At the r²SCAN+rVV10 with HSE06 band edges level, the AuSn₄(001)/CaF₂(111) interface (remark: this method failed a lab check: a barrier's change between two metals on one substrate) shows an electron Schottky barrier of 3.62 eV and a hole Schottky barrier of 5.88 eV.